First-principles data

* c-elemental silicon, defect pair of substitutional selenium and substitutional tin, most stable configuration of each charge state: r2SCAN lowest eigenvalue of the elastic dipole tensor in charge state 0 (positive for lattice expansion) 5.9 eV, middle principal value of the elastic dipole tensor P_ij at q = 0 (positive = expands the crystal) 10.7 eV, elastic dipole tensor, max. principal value (q = 0, > 0 for expansion) 10.7 eV